Calculated properties

Calculations on the reaction O-Zr(NMe2)3* + H → O-Zr(NMe2)2* + HNMe2 (ligand's removal by a hydrogen atom; following O-H* + Zr(NMe2)4 → O-Zr(NMe2)3* + HNMe2; the grafted Zr is bonded to one O and one OH of the surface) on α-cristobalite SiO2(101) surface with a single-silanol density of 4.9 nm⁻² (1.63 nm² cell) with HSE06-D3(BJ)//r²SCAN+rVV10 (remark: not checked against measurements; a lower path may exist; other bonds change too) yield an Ea,rev (from adsorbed products) of 1.34 eV and an Ea,overall incl. desorption (largest energy increase from any state to a later one) of 0.68 eV.
With HSE06-D3(BJ)//r²SCAN+rVV10, we obtain for the reaction BH3(g) + H* → BH2* + H2(g) (exchange with a surface group; the two bonds swap partners) at a surface Si atom that is rebonded to a step on H-covered Si(001)-2×1 with rebonded SB steps (4.73 nm² cell) (remark: not checked against measurements; a higher saddle may lie on the way; other bonds change too; the saddle covers only a later part of the step) an Ea,rev (from adsorbed products) of 0.70 eV.
With r2SCAN meta-GGA, we obtain for a Si dangling bond backed by two O and one Si near the SiO2/Si(001) interface (model 2) (0.9 Å into the amorphous SiO2 from interface 1, total charge +1, reaction: Si-H → bare Si + H in a nearby bond) (remark: one path at one site in one model; the same calculation in HSE06 missed its lab check) a reverse reaction barrier of 0.54 eV.
Calculations on As_2O≡Ga• near Al2O3 on cation-terminated In0.5Ga0.5As(001) (0.5 Å into the In0.5Ga0.5As from interface 2, the lower cation-terminated (001) face of In0.5Ga0.5As against Al2O3, total charge 0, reaction: Ga• + HCl → Ga-Cl + H) with r2SCAN meta-GGA (remark: one path at one site in one model; the dangling bond's spin starts on another atom; the released atom ends up bonded, not free; the products have a lower arrangement; not checked against measurements) yield a reverse reaction barrier of 1.16 eV and an EFS − EIS of -1.10 eV.